First-principles data

| Crystal | Space group | Case | Theory | Result |
|---|---|---|---|---|
| In<sub>2</sub>B<sub>4</sub>PSb<sub>5</sub> | P3m1 | - | GGA-PBEsol | computed energy gap 0.0 eV |
| Al<sub>2</sub>ZrO<sub>5</sub> | Cmcm | - | GGA-PBEsol | computed min. direct gap 4.941 eV |
| monoclinic Rb4SSe4Te | #8 | (100)-plane biaxial strain: +1.6% | HSE | first-shell Te bond distance (max.) 2.541 Å |
| LiSe | Cmce | - | TASK | computed energy gap 1.9 eV |